Calculated properties

ordered Ag2CdGeSe0.5S0.5Te3 (space group No. 6) by DFT-PBEsol => energy of mixing from Ag2CdGeSeTe3 and Ag2CdGeSTe3 in the Ama2 structure -0.577 meV/atom